crystal	space group	theory	bare conduction-electron plasma energy E_p [eV]	minimum unscreened plasma energy over polarizations [eV]	first (lowest) plasmon energy [eV]	total solar absorptance of an opaque surface [%]	light transmittance τ_v of a 10 nm layer [%]	width of the hyperbolic region [eV]
trigonal LaScAg₂Sn₂	P3m1	r2SCAN	1.81	1.19	12.29	48	26	0.00
TiFe2Ni	P4/mmm	r2SCAN	4.28	4.19	14.11	41	14	0.00